Formula & Symmetry & System & Functional & Remark & Result \\
\hline
IrCuAl6 & P-6m2 & - & PET-OMat-S (machine-learned potential) & without LO-TO splitting & highest optical phonon frequency at Γ 378 cm^-1 \\
Al4B3N6P & R3m & - & N12 & - & calculated direct band gap 1.709 eV \\
C12H12O4 & C2/m & - & rVV10 & without LO-TO splitting & highest optical phonon frequency at Γ 3082 cm^-1 \\
MnNi7 & Im-3m & on the lattice of MnFe7 & AM05 & - & net spin moment 0.91 μB/atom \\
PbRh2S6 & P-31m & - & PBEsol & - & ΔHf -0.30 eV per atom \\
quaternary Heusler CrFeCoGe & F-43m & -0.8% biaxial strain parallel to (001) & MACE-MPA-0 (machine-learned potential) & - & volume 11.7 Å³/atom \\
LiZn2GaS4 & I-42m & -1.6% biaxial strain parallel to (100) & MACE-MPA-0+D3(BJ) (machine-learned potential) & - & energy relative to the unstrained structure 2.315 meV/atom; ⟨σ∥⟩ (tension positive) -1.211 GPa \\
BaVSbO6 & P312 & - & WC & doubtful: it includes the strain energy of another functional's geometry & ΔHf -2.19 eV per atom \\
Al5SiS4 & I4/m & at 8 GPa & PBEsol & - & electronic DOS in a window of about ±0.2 eV centered on the Fermi energy 0.257 states/eV per atom \\
DyCuNiGe2 & I-4m2 & -4.5% uniaxial strain along [100], other dimensions held & PBEsol & - & average nearest-neighbor distance 2.469 angstrom; shortest Dy–neighbor distance in the first coordination shell 3.020 angstrom; maximum first-shell bond length around dysprosium 3.246 angstrom \\
LiVPtCd & F-43m & - & optB88-vdW & - & ΔHf -0.20 eV per atom \\
MnGaNO & Pca21 & - & vdW-DF-cx & not the ground state; doubtful: it includes the strain energy of another functional's geometry & ΔHf -1.04 eV per atom \\
Nb6Au7 & R-3m & - & r2SCAN & - & electronic DOS in a window of about ±0.4 eV centered on the Fermi energy 0.973 states/eV per atom \\
Ru3PtAl4 & Pmmm & - & HSE06 & - & ΔHf -1.03 eV per atom \\
PbBiSe2F & P4/nmm & - & PBEsol & - & me* 0.19 m0 \\
Pb2SnTi3O9 & P4/mmm & P = 6 GPa & HSE06 & - & calculated band gap 2.26 eV \\
CuAl2PSe2 & I-4m2 & - & HISS & - & calculated direct band gap 2.511 eV \\
Ga3As2Se & P-3m1 & - & r2SCAN & - & calculated band gap 0.00 eV \\
BeSn2HgSe4 & P2/m & - & PET-OMat-S (machine-learned potential) & - & ΔHf -0.22 eV per atom \\
Cu3Al2InSe6 & C2 & - & r2SCAN+D3(BJ)-ATM & - & volume 22.2 Å³/atom \\
Pd5Cu3 & P63/mcm & - & EAM (force field) & - & volume 14.0 Å³/atom \\
Ag3Rh3Ir6Al4 & Cm & P = 4 GPa & r2SCAN & - & unit-cell edge length a 10.71 angstrom; b lattice parameter 7.970 angstrom; c 7.198 angstrom; ρ 13.75 g/cm3; average nearest-neighbor distance 2.554 angstrom; shortest Al–neighbor distance in the first coordination shell 2.478 angstrom \\
KNaMnCl6 & C2 & moments aligned in the same direction & HSE06 & - & maximum spin magnetic moment on a single atom 3.074 μ_B \\
WReSeS3 & - & sheet & PBEsol & - & ΔHf -0.57 eV per atom \\